Calculated properties

ReMn$_{2}$B (rhenium manganese boride) in Cmcm by the study of a magnetic slab (r²SCAN) -> surface enhancement of the magnetic moment of the most magnetic element 0.71 Bohr magnetons
Heusler Co$_{2}$FeGe, face: (1 1 0) by the study of a magnetic slab (r²SCAN) -> surface enhancement of the magnetic moment of the most magnetic element 0.04 Bohr magnetons
MnFeSi$_{2}$ (manganese iron silicide) in P2$_{1}$ by the study of a magnetic slab (r²SCAN) -> surface enhancement of the magnetic moment of the most magnetic element 0.92 Bohr magnetons
Mn2CoAl in F-43m by the study of a magnetic slab (r²SCAN) -> surface enhancement of the magnetic moment of the most magnetic element 0.63 Bohr magnetons
MnFeB3 in Cmcm by the study of a magnetic slab (r²SCAN) -> surface enhancement of the magnetic moment of the most magnetic element 0.30 Bohr magnetons
Co$_{2}$RuSn intermetallic in Fm-3m by the study of a magnetic slab (r²SCAN) -> surface enhancement of the magnetic moment of the most magnetic element 0.10 Bohr magnetons